DFT results

formula; symmetry; theory; transverse acoustic velocity vT in polycrystalline form [km s⁻¹]; θD^el [K]
Cu2ZnGeTe3Se; P1; SevenNet-l3i5 (machine-learned potential); 1.812; 203.1
MnW5Si2; P-4m2; HSE06; 3.168; 434.5
Mg2PdAuAl; C2/c; PBEsol; 2.274; 290.1
Ir2Rh2Cu; Cm; HSE06; 3.102; 433.2
Li2Ga2SeTe3; C2; r2SCAN; 1.868; 203.7
YWN3; Pm; PBEsol; 2.472; 336.3
Li2TlCl3; Immm; PBEsol; 1.792; 213.5
ScInGaAl3P6; P3; PET-OMat-S+D3(BJ) (machine-learned potential); 3.037; 362.5
CdHgZnS3; Cm; PBEsol; 1.926; 227.2
Ga2Al3As5; R3m; PBEsol; 3.073; 358.6
Nb6CN2; P-31m; HSE06; 4.013; 561.3
Ni6InSn5; R32; MACE-MPA-0 (machine-learned potential); 2.143; 274.5